Computed values

According to r²SCAN + SOC, triclinic C₁₈H₁₆O₃ (space group P1̄) has a r2SCAN+SOC band gap of 3.42 eV.

According to r²SCAN+rVV10, CsEuI2Cl (space group P4/mbm) has a VB1–VB2 splitting in the spin channel of the VBM of 0.02 eV.

According to r²SCAN, trigonal Nb₃WCr₈ (space group P3m1) has an electron occupation of the 4d subshell per niobium atom of 4.2, a DOS-weighted average of E − EF over occupied Nb 4d states of -2.44 eV, an electron occupation of the 5d subshell per tungsten atom of 4.8, a DOS-weighted average of E − EF over occupied W 5d states of -2.63 eV, an electron occupation of the 3d subshell per chromium atom of 5.1 and a DOS-weighted average of E − EF over occupied Cr 3d states of -2.14 eV.

At the r²SCAN+rVV10 level, K2PdBr2Cl4 (space group I4/mmm) shows an n-type DOS effective mass of 0.58 m₀, an effective density of states in the conduction band at 300 K of 1.1e+19 cm^-3, a CB1–CB2 separation of 0.98 eV, a mh* of 1.4 m₀, a hole DOS mass mdh of 4.1 m₀ and an effective density of states in the valence band at 300 K of 2.1e+20 cm^-3.

According to r²SCAN, tetragonal BaCoZnGa₂ (space group P4/mmm) has a mean atomic spin moment of cobalt including its induced spin density of 0.88 μ_B.

At the r²SCAN level, rhombohedral AgRhS₂ (space group R3̄m) shows a band gap pressure coefficient of 3.2 meV/GPa, a theoretical band-gap deformation potential dE_g/d ln V of -0.30 eV, a theoretical slope of the minimum direct gap vs. ln(V/V0) of 0.29 eV and a bulk modulus B of 94.0 GPa.

At the r²SCAN level, Y4IrPd3 (space group Pmm2) shows a ħω_p of 4.13 eV, a root-mean-square Fermi velocity of 4.56 ×10⁵ m/s, a resistivity–mean free path product (ρλ) of 14.0 ×10⁻¹⁶ Ω m², a smallest principal plasma frequency of 2.93 eV, a largest intraband plasma frequency of 5.01 eV and a ρ × λ (best axis) of 10.0 ×10⁻¹⁶ Ω m².

At the r²SCAN+rVV10 level, monoclinic RbNaBeBr₄ (space group P2₁/m) shows a V/N of 29 Å³ per atom.

According to r²SCAN, MgRhPdSn (space group F-43m) has an interband part of Im ε(ω) at a photon energy of 0.5 eV of 42, an interband part of Im ε(ω) at a photon energy of 0.75 eV of 11, an interband part of Im ε(ω) at a photon energy of 1 eV of 5.6, an interband part of Im ε(ω) at a photon energy of 1.25 eV of 5.6, an interband part of Im ε(ω) at a photon energy of 1.5 eV of 6.5 and an interband part of Im ε(ω) at a photon energy of 2 eV of 7.2.

According to r²SCAN shifted to the HSE06 gap, monoclinic Na₃RhTi₂S₆ (space group C2/m) has a zero-frequency electronic refractive index of 3.38, a high-frequency dielectric constant of 11.4, a refractive index at a wavelength of 589 nm of 1.87, a long-wavelength refractive-index anisotropy of 1.364, a Δn(589 nm) of 1.614 and a photon energy hν at the 1 per micron onset of direct absorption of 1.00 eV.

According to r²SCAN, Fe3RhPt2 (space group P4/mmm) has an electron occupation of the 3d subshell per iron atom of 6.5, a DOS-weighted average of E − EF over occupied Fe 3d states of -3.78 eV, an electron occupation of the 4d subshell per rhodium atom of 8.4, a DOS-weighted average of E − EF over occupied Rh 4d states of -3.02 eV, an electron occupation of the 5d subshell per platinum atom of 9.0 and a DOS-weighted average of E − EF over occupied Pt 5d states of -4.11 eV.

According to r²SCAN, rhombohedral Sc₂PTe (space group R3̄m) has an average Bader charge of Sc of 1.63 e, an average Bader charge of P of -1.97 e and an average Bader charge of Te of -1.29 e.

At the r²SCAN level, rhombohedral Nd₃Pt₄ (space group R3̄) shows a volume-normalised absorption cross-section of a small spherical particle in water over 400–700 nm of 14 μm²/μm³ and a volume-normalised absorption cross-section of a small spherical particle in water over 700–1350 nm of 4.8 μm²/μm³.

At the r²SCAN level, BaIn2(P2O7)2 (space group C2/c) shows an effective electron mass at 15° to the a direction of 0.48 m₀ and an effective mass of electrons in the plane perpendicular to that direction of 0.54 m₀.

According to r²SCAN, orthorhombic GaIrSe₃ (space group Pnma) has a barycentre of the filled part of the Se 4p band referenced to the valence band edge Ev of -3.30 eV.

At the r²SCAN level, hexagonal LaSn₃ (space group P6₃/mmc) shows a theoretical band-gap energy (incl. SOC) of 0.00 eV. When LaSn3 (Pm-3m) is measured, the band gap is 0 eV (a metal, no gap).

According to r²SCAN+rVV10, cubic Cs₄KPu₃Cl₁₂ (space group Im3̄m) has a density of states at the Fermi level with spin-orbit coupling of 0.42 per eV per atom.

At the r²SCAN level, orthorhombic Pb₆Sb₂O₁₃ (space group Imm2) shows an electron occupation of the 6s subshell per lead atom of 1.5, a barycentre of the filled part of the Pb 6s band referenced to the valence band edge Ev of -5.80 eV, an electron occupation of the 6p subshell per lead atom of 0.9, a barycentre of the filled part of the Pb 6p band referenced to the valence band edge Ev of -3.06 eV, an electron occupation of the 5s subshell per antimony atom of 0.7 and a barycentre of the filled part of the Sb 5s band referenced to the valence band edge Ev of -8.04 eV.

At the r²SCAN+rVV10 level, rhombohedral ordered KI₀.₅Cl₀.₅ (space group R3̄m) shows a V/N of 36 Å³ per atom.

According to r²SCAN+rVV10 shifted to the HSE06 gap, monoclinic C₁₆H₁₇BrO₄ (space group P2₁) has a nb(589 nm) of 1.65, a n(589 nm) at 45° from the a axis of 1.70 and a refractive index at 589 nm at 18° to the c axis of 1.80.

At the r²SCAN+rVV10 level, rhombohedral Rb₃Pu₃SnSe₈ (space group R3̄m) shows a plutonium 6d density of states at the Fermi energy per eV per plutonium atom of 0.091, a plutonium 5f density of states at the Fermi energy per eV per plutonium atom of 2.34, a tin 5s density of states at the Fermi energy per eV per tin atom of 0.26, a tin 5p density of states at the Fermi energy per eV per tin atom of 0.018 and a selenium 4p density of states at the Fermi energy per eV per selenium atom of 0.071.

At the r²SCAN level, tetragonal TiVPt₂ (space group P4/mmm) shows a crystallographic density Dx of 13.7 g/cm³.

According to r²SCAN, rhombohedral Sc₄Ni₂PdAu (space group R3̄m) has an unscreened Drude plasma frequency ħω_p of 5.38 eV, a position of the lowest plasmon resonance of 12.33 eV, a plasmonic FOM (−Re ε/Im ε) at 633 nm of 0.20, a solar absorptance of an opaque sample of 40 %, a visible light transmittance of a 10 nm film of 47 % and a spectral width of the hyperbolic regime of 0.00 eV.

According to r²SCAN, monoclinic Ca₂AlSn (space group P2₁/m) has a formation energy per atom of -0.5 eV/atom.